{"compound": "Ca2Zn3Se2Te3", "space_group": "R3m", "method": "DFT (PBE)", "remark": "without LO-TO splitting", "ω_max(Γ) [cm-1]": 253}